DFT results

orthorhombic W3RhB3 (No. 63), neutral interstitial B, 42-atom supercell | r2SCAN-L | mean density of states in a window of roughly ±0.4 eV centred on E_F: 0.390 states/eV per atom
Mn3AlB4 (Pmmm) | GAM | mean density of states in a window of roughly ±0.4 eV centred on E_F: 0.497 states/eV per atom | near-E_F spin polarization: 20.03 % | highest spin moment of any atom: 2.040 μ_B
InAl3P2As2 (Amm2), neutral As vacancy (next to 2 Al and 2 In), 32-atom cell, from the pure elements | rVV10 (remark: doubtful: it includes the strain energy of another functional's geometry) | formation energy: 1.95 eV
monoclinic NiCu2Al (No. 8) | BEEF-vdW | mean density of states in a window of roughly ±0.4 eV centred on E_F: 0.488 states/eV per atom
orthorhombic MnFe3Co (No. 44), (010) surface, 5.2 Å slab | PBEsol+DMFT | max. long-lived d moment (PM state): 3.354 μ_B | largest instantaneous d-electron local moment: 3.554 μ_B
CoPt2Ni2Si4 (P3m1), (11-20) surface, 3.9 Å film | DFT-PBEsol | theoretical E_g: 0.00 eV
monoclinic Ag2Cu3F8 (No. 12), (110) surface, 5.1 Å slab | DFT-PBEsol (remark: doubtful: the gap is so narrow that the bands may be crossed or inverted) | theoretical E_g: 0.12 eV
CrI3 (R-3), sheet, 2 layers | r2SCAN+rVV10 | magnetization M: 0.75 Bohr magnetons per atom
La4Ag3Cu (P4/mmm), Cd substituting for Ag (8-fold site), 1 in 12 | EV93 | mean density of states in a window of roughly ±0.4 eV centred on E_F: 1.103 states/eV per atom
hexagonal Hf6PdIn2 (No. 189), neutral missing In atom, 27-atom host supercell, chemical potentials taken from the elemental phases | vdW-DF3-opt2 (remark: doubtful: it includes the strain energy of another functional's geometry) | formation energy: 2.53 eV
monoclinic Sb2AsS2 (No. 12), Co incorporated on the As sublattice, 1 of 6 replaced | HSEsol | theoretical maximum bandgap in the neighbourhood of the Fermi energy: 0.537 eV | theoretical E_gap (HOMO-LUMO): 0.537 eV
TlSnCl3 (R3c), Ga substituting for Sn, 1 in 6 | DFT-PBEsol | a-axis length: 7.512 Å | unit-cell parameter c: 18.84 Å | avg. dopant–NN distance (3 neighbors): 2.573 Å | change in average atomic volume: -2.182 %
trigonal La3Se2S (No. 164), neutral interstitial Se, 24-atom host supercell, chemical potentials taken from the elemental phases | r2SCAN+rVV10 (remark: doubtful: it includes the strain energy of another functional's geometry) | formation energy: 0.10 eV
ceria (cerium(IV) oxide) (No. 225), C incorporated on the O sublattice, 2.5% C doping | DFT-PBEsol (remark: doubtful) | highest spin moment of any atom: 1.013 μ_B
tetragonal Y3RhZn2 (No. 123), Pt incorporated on the Rh sublattice, 1 of 4 replaced | PBEsol+SOC | mean density of states in a window of roughly ±0.4 eV centred on E_F: 0.708 states/eV per atom
monoclinic In5P2As2Sb (No. 8), (010) surface, 4.3 Å slab | DFT (r2SCAN) | ionization energy: 5.36 eV
monoclinic Hf2ZrAgN (No. 10) | r2SCAN+SOC | mean density of states in a window of roughly ±0.4 eV centred on E_F: 0.495 states/eV per atom
tetragonal Ta2Mo3 (No. 123), (001) surface, 8.0 Å slab | EAM (force field) | surface formation energy: 2.31 J/m²
tetragonal Hf2PdCu2 (No. 127), (100) surface, 13.6 Å slab | vdW-DF3-opt2 | WF: 4.04 eV
orthorhombic La2CuZn4Ga3 (No. 21), Li incorporated on the Zn sublattice (site 3 of 3), 1 of 12 replaced | hybrid DFT (HSE06) | mean density of states in a window of roughly ±0.4 eV centred on E_F: 0.364 states/eV per atom
U2Co2Al (P4/mbm), (100) surface, 14.0 Å film | GAM (remark: doubtful: it includes the strain energy of another functional's geometry) | surface formation energy: 1.86 J/m²
cubic TiMn2Sb (No. 225), (110) surface, 4.2 Å slab | BEEF-vdW (remark: doubtful) | mean density of states in a window of roughly ±0.2 eV centred on E_F: 0.760 states/eV per atom | near-E_F spin polarization: -3.65 % | highest spin moment of any atom: 2.152 μ_B
LaYO3 (R-3) | DFT (r2SCAN) | theoretical E_g: 4.53 eV
trigonal YScCu2O4 (No. 164), Ag incorporated on the Cu sublattice, 1 of 8 replaced | DFT-PBEsol | a-axis length: 3.360 Å | unit-cell parameter c: 11.39 Å | avg. dopant–NN distance (2 neighbors): 2.004 Å | change in average atomic volume: 0.664 %
trigonal Ta3W2Mo2P7 (No. 156), neutral missing P atom (site 1 of 7), 42-atom host supercell, chemical potentials taken from the elemental phases | r2SCAN+SOC | formation energy: 3.36 eV
orthorhombic TiPt2 (No. 71), (010) surface, 11.3 Å slab | HSE03+SOC | theoretical E_g: 0.00 eV
tetragonal La2CuZn4Al3 (No. 115), neutral Al-on-La antisite, 30-atom host supercell, chemical potentials taken from the elemental phases | MACE-MPA-0 (machine-learned potential) | formation energy: 3.24 eV
orthorhombic potassium aurate(III) (KAuO2) (No. 63) | hybrid DFT (HSE06) | a-axis length: 4.408 Å | unit cell dimension b: 11.99 Å | unit-cell parameter c: 5.971 Å | crystal density: 5.639 g/cm^3 | average nearest-neighbor distance: 2.164 Å | shortest interatomic distance: 1.990 Å [expt.: KAuO2 (Pmmm): density 7.06 g/cm³ (X-ray powder diffraction)]
cubic TaW2Mo (No. 225), (110) surface, 9.0 Å slab | hybrid DFT (HSE06) | WF: 4.75 eV
rhombohedral perovskite LaCuO3, Ta incorporated on the Cu sublattice, 1 of 8 replaced | MVS | mean density of states in a window of roughly ±0.4 eV centred on E_F: 0.264 states/eV per atom
full-Heusler MnCo2Sn, Ta incorporated on the Sn sublattice, 1 of 8 replaced | DFT (r2SCAN) | a-axis length: 5.950 Å | avg. dopant–NN distance (8 neighbors): 2.516 Å | change in average atomic volume: -0.033 %
trigonal Y2PtPd3In2 (No. 156), Cd incorporated on the In sublattice (next to 6 Pd), 1 of 8 replaced | DFT-PBEsol | ΔE_sub: 0.47 eV